DFT results

r2SCAN meta-GGA run on Si (Fd-3m), Nb on Si's site at the 90° Shockley partial, Burgers vector 1/6⟨112⟩, line along ⟨110⟩, glide plane (111), core structure: glide set, with the double-period reconstruction, one defect per 15.4 Å of line finished: distance from Nb to its nearest atom (at the core, charge 0) = 2.41 Å, Löwdin charge of Nb (at the core, charge 0) = 0.48 e, Hirshfeld moment of Nb (at the core, charge 0) = 0.67 μB, distance of its best site from the core's centre (charge 0) = 0.4 Å, excess Voronoi volume of its best site in the clean core (charge 0) = 2.3 %